{"formula": "Ta₂S₅", "sg": "Pbam", "xc": "LDA", "ΔE_f [eV per atom]": -0.80}
{"formula": "H2NiO2", "sg": "P-3m1", "case": "at 1 GPa", "xc": "B3LYP", "magnetic moment per atom [Bohr magnetons per atom]": 0.40}
{"formula": "K₂CoSe₂", "sg": "Ibam", "case": "spins ferromagnetic", "xc": "RPBE", "magnetic moment per atom [Bohr magnetons per atom]": 0.60}
{"formula": "SrNiO₂", "sg": "Cmcm", "case": "no spin", "xc": "r2SCAN", "remark": "doubtful: the gap is so narrow that the bands may be crossed or inverted", "theoretical E_g [eV]": 0.14}
{"formula": "HfTiCSi", "sg": "R3m", "case": "+4.5% biaxial strain in the (0001) plane", "xc": "r2SCAN", "lattice constant a [Å]": 3.326, "unit cell dimension c [Å]": 18.75, "calculated density [g cm⁻³]": 7.388, "mean NN distance [Å]": 2.355, "shortest Ti–neighbor distance in the first coordination shell [Å]": 2.234, "longest Ti–neighbour distance in the first coordination sphere [Å]": 2.234}
{"formula": "NaLaZr2O6", "sg": "Imm2", "case": "+2% uniaxial strain along [010]", "xc": "PBEsol", "remark": "without LO-TO splitting", "highest optical phonon frequency at Γ [cm^-1]": 778}
{"formula": "HfSSe", "sg": "P3m1", "case": "P3m1 order with 25% unlike pairs", "xc": "LDA", "theoretical E_g [eV]": 0.24}
{"formula": "WReS₂Se₂", "sg": "Pm", "case": "+4.5% biaxial strain in the (001) plane, other dimensions held", "xc": "r2SCAN", "remark": "doubtful: the average over energy may be far from the value at the Fermi level itself, and can even change the other way", "density of electronic states g(E) within roughly 0.4 eV on either side of the Fermi level [states/eV per atom]": 0.389}